Simulation summary

1. amorphous In-Ga-Zn oxide (In:Ga:Zn = 3:2:1), O atom (bonded to 3 In; 3.72 Å from the defect) at interstitial H (charge -1; as H on metal; nearest metals In at 1.8 Å, Ga at 2.5 Å, Zn at 2.7 Å, In at 3.0 Å and Ga at 3.1 Å): HSE06 on r2SCAN geometries (remark: such values missed their lab check; a learned potential made the glass; usually not the lowest form at this charge) ¹⁷O C_Q 3.39 MHz